First-principles data

When a film of orthorhombic ZrGeTe4 (010) on monoclinic As2Te3 (001) is calculated with r2SCAN+rVV10, the interface separation energy is 0.247 J/m^2, the shortest distance across the interface is 3.24 Å and the potential step due to the interface dipole is -0.115 eV. We ran r2SCAN+rVV10 on R3m MoS2(0001) on Pm-3m LaAlO3(110) and found that its interface separation energy is 0.423 J/m^2, its shortest distance across the interface is 2.84 Å and its potential step due to the interface dipole is 0.157 eV. We ran r2SCAN+rVV10 on a film of tetragonal Co2B (110) on NaCl-type KI (100) (remark: this method failed a lab check: work of separation) and found that its interface separation energy is 0.640 J/m^2. When a film of cubic TaC (100) on cubic TaN (100) is calculated with r2SCAN+rVV10, the interface separation energy is 3.56 J/m^2, the shortest distance across the interface is 2.23 Å and the V_CPD is 0.494 eV. When a film of PbFCl-type LaSF (001) on anosovite-type Ta3N5 (001) is calculated with r2SCAN+rVV10, the interface separation energy is 0.729 J/m^2, the shortest distance across the interface is 2.60 Å and the potential step due to the interface dipole is 0.278 eV. When a film of L12 NbRh3 (110) on cubic CdF2 (110) is calculated with r2SCAN+rVV10 (remark: this method failed a lab check: work of separation), the interface separation energy is 2.09 J/m^2. When a film of 3C-Ag (111) on cubic Laves phase YRh2 (111) is calculated with r2SCAN+rVV10, the interface separation energy is 2.46 J/m^2, the shortest distance across the interface is 2.75 Å and the V_CPD is 0.803 eV. When a film of face-centered cubic Al (100) on cubic HoTe (100) is calculated with r2SCAN+rVV10, the interface separation energy is 1.22 J/m^2, the shortest distance across the interface is 2.93 Å and the V_CPD is 1.06 eV. When a film of cubic TiN (100) on tetragonal BaTe3 (100) is calculated with r2SCAN+rVV10 (remark: this method failed a lab check: work of separation), the interface separation energy is 0.770 J/m^2. When a film of tetragonal NbAs (101) on orthorhombic SiSe2 (010), lattice match 2 is calculated with r2SCAN+rVV10 (remark: this method failed a lab check: work of separation), the interface separation energy is 0.686 J/m^2. We ran r2SCAN+rVV10 on a film of tetragonal Ca2ZnN2 (001) on cubic CsPbF3 (100) and found that its interface separation energy is 1.02 J/m^2, its shortest distance across the interface is 2.26 Å and its potential step due to the interface dipole is -1.73 eV. We ran r2SCAN+rVV10 on Pnma CaTiO3(001) on Fd-3m Si(110) and found that its interface separation energy is 1.78 J/m^2, its shortest distance across the interface is 1.73 Å and its potential step due to the interface dipole is -1.75 eV.